{"compound": "amorphous InGaZnO4 cooled from the melt at 3 K/ps", "system": "O atom (neighbours Ga at 1.84 Å (which has 4 O), Ga at 1.86 Å (4 O), Zn at 2.07 Å (5 O); H at 2.27 Å; 2.27 Å from the defect) at interstitial H (charge -1; as H on metal; nearest metals In at 1.8 Å, Ga at 1.9 Å, Ga at 2.5 Å, Ga at 2.8 Å and In at 3.8 Å)", "method": "r²SCAN", "remark": "not checked against measurements; a learned potential made the glass; usually not the lowest form at this charge; includes a lasting rearrangement of the glass; without the cell's charged background, about 0.2 eV higher per unit of positive charge; with the core hole its sign may differ", "initial-state O 1s binding energy relative to the average for oxygen in the defect-free film [eV]": -0.11, "initial-state O 1s core-level shift (CLS) from the same atom's binding energy in the pristine structure [eV]": -0.72}